Calculated properties

crystal & symmetry & system & theory & remark & result \\
\hline
WSeTe & - & free-standing 2D crystal, biaxial in-plane strain ε = +2.4% & r²SCAN & - & total energy per atom referenced to zero strain 15.52 meV atom⁻¹; average in-plane stress (tensile positive) 2.908 N/m \\
rhombohedral InGaNSb & R3m, rhombohedral & - & GGA-PBEsol & doubtful & mean carrier speed at the Fermi energy 4.115 10⁵ m/s \\
monoclinic AgAlMo₂O₈ & P2 & (001) in-plane biaxial strain of -3% & HSE06@PBE & - & calculated E$_{gap}$ 2.42 eV \\
GaAl7N8 & P3m1 & -2.25% biaxial strain in the (0001) plane & GGA-PBE & - & calculated E$_{gap}$ 3.40 eV \\
rhombohedral Ti$_{2}$Mo$_{2}$C$_{3}$ & R3m, rhombohedral & -1% equibiaxial strain in (0001) & PET-OMat-S (machine-learned potential) & - & atomic volume 11.3 Å3/atom \\
rhombohedral Ta$_{5}$Al$_{2}$C$_{3}$ & R-3m, rhombohedral & +2% biaxial strain parallel to (0001), zero out-of-plane strain & r²SCAN & - & density of states N(E) averaged over approximately E$_{F}$ ± 0.2 eV 0.223 states/eV per atom; total energy per atom referenced to zero strain 17.94 meV atom⁻¹; direction-averaged in-plane stress σ$_{ip}$ (positive for tension) 9.990 GPa \\
TiPtS2Se2 & P-3m1 & - & rev-vdW-DF2 & - & formation energy per atom -0.88 eV per atom \\
trigonal In$_{4}$Se$_{3}$S & P3m1, trigonal & +2% biaxial strain parallel to (0001), zero out-of-plane strain & MACE-MPA-0+D3(BJ) (machine-learned potential) & - & total energy per atom referenced to zero strain 6.678 meV atom⁻¹; direction-averaged in-plane stress σ$_{ip}$ (positive for tension) 1.730 GPa \\
rhombohedral Sc$_{2}$In$_{2}$AlN$_{5}$ & R3m, rhombohedral & under uniaxial strain of -2.25% in the [0001] direction & GGA-PBEsol & - & orientationally averaged effective hole mass (harmonic average) 0.626 m₀; total energy per atom referenced to zero strain 6.843 meV atom⁻¹; uniaxial stress (+ tensile, − compressive) -8.467 GPa \\
rhombohedral Mg$_{2}$LaTaO$_{6}$ & R-3, rhombohedral & -1% equibiaxial strain in (0001) & HSE06@PBE & - & calculated E$_{gap}$ 6.27 eV \\
monoclinic CrSeO$_{4}$ & C2/c, monoclinic & - & TPSS & - & magnetic moment per atom 0.67 μ_B/atom \\
monoclinic Ge$_{3}$Si$_{3}$N$_{8}$ & C2, monoclinic & uniaxial [100] strain of +1%, laterally clamped & PBEsol+D3(BJ) & - & electron effective mass m* 0.37 m₀ \\